Zr3Pb (#194); r2SCAN meta-GGA (remark: without LO-TO splitting); highest phonon wavenumber at q = 0 (without LO–TO splitting) 195 cm-1